compound  symmetry  method  remark  net magnetic moment [μB/atom]
BaLa2PtO5  P4/mbm  DFT (r2SCAN)  -  0.0
In₂ScCu₆Lu₃O₁₂  C2/m, No. 12  r2SCAN+U  -  0.0
CuSiPS  P3m1  r2SCAN+rVV10  -  0.0
dicobalt phosphide (Co₂P)  P6̄, No. 174  DFT (r2SCAN)  -  0.0
Zn₂SiSe₄  P4̄2m, No. 111  r2SCAN+rVV10  -  0.0
VCuTlCs₂Te₄  P2₁2₁2₁, No. 19  DFT (r2SCAN)  the magnetic order is undecided  0.0
TlTe₃  Im3̄m, No. 229  r2SCAN+rVV10  -  0.0
NaLi3Ag2Sb2  P-4m2  DFT (r2SCAN)  -  0.0
PdZn₂HgO₄  P2/m, No. 10  DFT (r2SCAN)  -  0.0
Os₂SrB₂  Fddd, No. 70  DFT (r2SCAN)  -  0.0
barium metavanadate (BaV₂O₆)  Pbam, No. 55  r2SCAN+rVV10  -  0.0
Er2HfS5  C2/m  DFT (r2SCAN)  4f moments left out  0.0